Computed values

DFT (PBEsol) run on ordered Mg0.6Zn0.2Cd0.2 (Imm2, no. 44), P = 0.5 GPa finished: N(E) within ~0.2 eV of EF = 0.306 states/eV per atom
rev-vdW-DF2 run on TiNb2MoN4 (Pmm2, no. 25) finished: N(E) within ~0.2 eV of EF = 0.219 states/eV per atom
MS2 run on MoRuAl (I4mm, no. 107) finished: N(E) within ~0.2 eV of EF = 0.513 states/eV per atom, avg. Fermi velocity vF = 4.364 10⁵ m/s
DFT (PBEsol) run on WCoGe (P6_3mc, no. 186) finished: N(E) within ~0.2 eV of EF = 0.933 states/eV per atom, Hill-averaged shear modulus GH = 84.84 GPa, isotropic Young's modulus in the Voigt–Reuss–Hill (VRH) scheme = 225.7 GPa, C11 = 383.4 GPa, C12 = 190.5 GPa, C13 = 152.1 GPa
HSE06 hybrid DFT run on HfTaGaC (P-3m1, no. 164), +1% (11-20) biaxial strain finished: N(E) within ~0.2 eV of EF = 0.235 states/eV per atom, strain energy = 3.549 meV atom⁻¹, direction-averaged in-plane stress σip (positive for tension) = 3.669 GPa
DFT (PBEsol) run on Hf2PbC (P63/mmc), -1.5% biaxial strain in the (0001) plane finished: N(E) within ~0.2 eV of EF = 0.418 states/eV per atom, strain energy = 6.662 meV atom⁻¹, direction-averaged in-plane stress σip (positive for tension) = -3.649 GPa
WC run on SrZn2Ga3 (P6/mmm, no. 191) finished: N(E) within ~0.2 eV of EF = 0.345 states/eV per atom
DFT-LDA run on YTi2N3 (I4/mmm, no. 139), P = 3 GPa finished: N(E) within ~0.2 eV of EF = 0.386 states/eV per atom
r²SCAN+SOC run on LaCuAl2Ga (I4mm, no. 107), +3% (001) biaxial strain finished: N(E) within ~0.2 eV of EF = 0.295 states/eV per atom, strain energy = 14.01 meV atom⁻¹, direction-averaged in-plane stress σip (positive for tension) = 3.832 GPa
DFT-LDA run on Mg2Ir2Al (Immm, no. 71) finished: N(E) within ~0.2 eV of EF = 0.402 states/eV per atom
DFT (PBEsol) run on MoRuIrO6 (P3m1, no. 156) finished: N(E) within ~0.2 eV of EF = 0.291 states/eV per atom, spin polarisation in the vicinity of the Fermi level = -5.70 %, Hill-averaged shear modulus GH = 97.55 GPa, isotropic Young's modulus in the Voigt–Reuss–Hill (VRH) scheme = 264.5 GPa, C11 = 436.1 GPa, C12 = 268.2 GPa
GW (G0W0@PBEsol) run on B2 iron monosilicide finished: N(E) within ~0.2 eV of EF = 0.085 states/eV per atom
r²SCAN+D3(BJ) run on Zr3S2Se2Te2 (P3m1, no. 156) finished: N(E) within ~0.2 eV of EF = 0.179 states/eV per atom
rev-vdW-DF2+SOC run on RhPt2Cu (Pmmm, no. 47), using the CoPt2Cu cell parameters finished: N(E) within ~0.2 eV of EF = 1.161 states/eV per atom
r2SCAN meta-GGA run on CdZrAg (P6_3/mmc, no. 194) finished: N(E) within ~0.2 eV of EF = 0.431 states/eV per atom, direction-averaged Drude plasma frequency = 4.331 eV, free-carrier plasma energy in the ab plane = 2.366 eV, ωp ∥ c = 6.714 eV, orientation-averaged ρλ product = 15.57 10⁻¹⁶ Ω m², ρλ figure of merit for basal-plane transport = 39.61 10⁻¹⁶ Ω m²
vdW-DF-cx run on ZrWVN2 (Cc, no. 9) finished: N(E) within ~0.2 eV of EF = 0.499 states/eV per atom
r²SCAN+SOC run on La3Hg2 (I4/mmm) finished: N(E) within ~0.2 eV of EF = 1.264 states/eV per atom
SG4 run on HfMoC2 (P6_3/mmc, no. 194) finished: N(E) within ~0.2 eV of EF = 0.032 states/eV per atom
AM05+SOC run on Co2PtNi (I4/mmm, no. 139), -2% (100) biaxial strain finished: N(E) within ~0.2 eV of EF = 1.223 states/eV per atom, largest atomic spin magnetic moment = 1.744 Bohr magnetons, maximum absolute site-resolved orbital moment m_orb = 0.096 Bohr magnetons
AM05 run on Ni3Al (trinickel aluminide) (Fm-3m, no. 225) finished: N(E) within ~0.2 eV of EF = 0.724 states/eV per atom, avg. Fermi velocity vF = 2.968 10⁵ m/s
HSE06 hybrid DFT run on CdPd5As (P4/mmm, no. 123) finished: N(E) within ~0.2 eV of EF = 0.244 states/eV per atom
r2SCAN meta-GGA run on Zn2CoNi (C2/m) finished: N(E) within ~0.2 eV of EF = 0.536 states/eV per atom, avg. Fermi velocity vF = 4.152 10⁵ m/s, spin polarisation in the vicinity of the Fermi level = -43.10 %, largest atomic spin magnetic moment = 1.741 Bohr magnetons
v2-sregTM run on rhombohedral antimony finished: N(E) within ~0.2 eV of EF = 0.063 states/eV per atom
DFT-LDA run on NbCo3Al2 (P4/mmm) finished: N(E) within ~0.2 eV of EF = 0.517 states/eV per atom, Hill-averaged shear modulus GH = 117.2 GPa, isotropic Young's modulus in the Voigt–Reuss–Hill (VRH) scheme = 298.5 GPa, C11 = 365.1 GPa, C12 = 134.4 GPa, C13 = 159.0 GPa